[DFT (r2SCAN)] Th2Rh2Pb (P4/mbm): heat of formation = -0.89 eV/atom
[r²SCAN+U] BaCu3Sn4O12 (Im-3): heat of formation = -1.73 eV/atom